Calculated properties

Formula; Symmetry; Functional; Remark; Result
Tl₂PbCeS₄; P2/m; r2SCAN+rVV10; -; ΔE(VB1–VB2) 0.76 eV
Y6In2ON; Fm-3m; DFT-r2SCAN; -; "11 component of the elastic stiffness tensor in Voigt notation 173 GPa; 12 component of the elastic stiffness tensor in Voigt notation 47.4 GPa; 44 component of the elastic stiffness tensor in Voigt notation 62.7 GPa"
LaAuGa; Imm2; DFT-r2SCAN; -; mean imaginary part of the interband dielectric function from 800 to 2500 nm 34
Ti4AuC2; Cmcm; DFT-r2SCAN; -; "average QTAIM atomic volume of Ti 9.9 Å3; average QTAIM atomic volume of Au 25.8 Å3; average QTAIM atomic volume of C 14.1 Å3"
Na₂In(CO₃)(PO₄); P2₁/m; r2SCAN shifted to the HSE06 gap; -; "n_b(589 nm) 1.53; index of refraction along a at a wavelength of 589 nm 1.58; refractive index n_c at 589 nm 1.61"
ZnCr₂(SeO₃)₄; Pc; r2SCAN+U; -; "formation energy relative to the convex hull 0.0 meV per atom; calculated density 4.36 g/cc"
ReHCl₆; P1̄; r2SCAN+rVV10 shifted to the HSE06 gap; -; "index of refraction at 41° to the a-axis for a wavelength of 589 nm 1.97; refractive index n at 22° from [010] (λ = 589 nm) 2.49; refractive index at 589 nm at 11° to the c axis 2.94"
RhPtSn; P6₃/mmc; DFT-r2SCAN; metallic, and in good metals electrons carry most of the heat; "bulk-to-shear modulus ratio 5.23; longitudinal wave velocity 4.22 km/s; transverse wave speed c_T 1.65 km/s; average acoustic velocity 1.87 km/s; Debye temperature T_D 219 K; minimum lattice thermal conductivity 0.65 W/(m K)"
C₁₃H₁₉NO₇; P2₁; r2SCAN+rVV10; -; "electron occupation of the 2p subshell per nitrogen atom 3.0; occupied N 2p band center relative to the valence band maximum -5.97 eV"
La₂NiPd₄Ga₃; P4̄m2; DFT-r2SCAN; -; "plasma energy 4.14 eV; root mean square (RMS) electron velocity on the Fermi surface 4.27 ×10⁵ m/s; product of electrical resistivity ρ and carrier mean free path λ 12.7 ×10⁻¹⁶ Ω m²; minimum plasma energy ħω_p 2.87 eV; ω_p,max 4.65 eV; ρ × λ (best axis) 10.1 ×10⁻¹⁶ Ω m²"
ScRuPtGa; F4̄3m; DFT-HSE06; -; calculated fundamental gap including spin–orbit effects 0.00 eV
CrFe₄Ga; Imma; DFT-r2SCAN; -; "average net Bader charge per Cr atom 0.49 e; average net Bader charge per Fe atom -0.09 e; average net Bader charge per Ga atom -0.12 e"
Mn2CrGa; P4/mmm; DFT-r2SCAN; -; D(E_F) 0.45 per eV per atom
Tl₂Cu₂TiTe₄; C222; DFT-HSE06; -; "calculated lowest direct bandgap 1.42 eV; calculated fundamental gap including spin–orbit effects 0.90 eV; calculated direct band gap with SOC 1.35 eV"
Ba3SrTa2O9; P63/mmc; DFT-HSE06; -; calculated bandgap 5.5 eV
Sr₂MgPt₃Sn₄; P4̄m2; DFT-r2SCAN; -; Fermi-level density of states g(E_F) in the presence of SOC 0.45 per eV per atom